Simulation summary

At the DFT (r2SCAN) level, the S_Si substitution at the CSL Σ5 (310)[001] symmetric tilt boundary in CaF2-structured CoSi₂ (one solute per 0.89 nm² of GB, occupying the most loosely packed Si site) (remark: not checked against measurements) shows a segregation energy from a substitutional site in bulk CoSi2 (negative if bound) of -1.34 eV.